r2SCAN+rVV10 gives tetragonal (P42/nmc) ZrO2 with Y on 12.5% of the cation sites and compensating vacancies on 3.12% of the O sites (clamped to the polar phase's (001) plane at 0% biaxial strain, in its own lowest orientation, one quasi-random Zr28Y4O62 cell) (remark: the tetragonal cell is distorted, and is tetragonal only on average) a volumetric mass density of 5.878 g cm⁻³ and an effective polar phonon frequency ω_eff of 227 cm^-1.
PBEsol predicts that atomic site-swapping disorder in Ni3Al (space group #221) (chemical long-range order 0.00 (1 ordered, 0 random), spin-polarized from a ferromagnetic start) has a crystallographic density Dx of 7.65 g cm⁻³ and a relative volume difference from the pristine crystal with the same number of sites (uncertain by 0.5 percentage points or more) of 1.5 %.
r2SCAN+rVV10 predicts that monoclinic P21/c HfO2 co-doped with Sc (3.12%) and P (3.12%) on the cation sublattice (fully relaxed Hf30ScPO64 supercell, one special quasi-random structure) has a volumetric mass density of 9.698 g cm⁻³ and an effective polar phonon frequency ω_eff of 346 cm^-1.
rev-vdW-DF2 predicts that solid Al2(C11H23NO3)2(Me)2 (C11H23NO3 has SMILES COCCN(CC(C)(C)[O-])CC(C)(C)[O-]) (P-1 molecular crystal with 1 formula unit in the primitive unit cell) has a mass per unit volume of 1.262 g cm⁻³ and a frequency of the lowest optical mode at the Γ point of 59 cm^-1.
PBEsol predicts that sulfur atoms randomly occupying aluminum lattice sites in CuAl2 (space group #140) (concentration 9% on the aluminum sublattice, 6.2 per 100 sites overall) (remark: many defects may have changed form on relaxing) has a crystallographic density Dx of 4.47 g cm⁻³ and a relative volume difference from the pristine crystal with the same number of sites (uncertain by 0.5 percentage points or more) of 1.3 %.
PBEsol gives tantalum atoms randomly occupying rhodium lattice sites in Rh (space group #225) (c = 5.8/100 per lattice site) a crystallographic density Dx of 13.1 g cm⁻³ and a relative volume difference from the pristine crystal with the same number of sites (uncertain by 0.5 percentage points or more) of 1.5 %.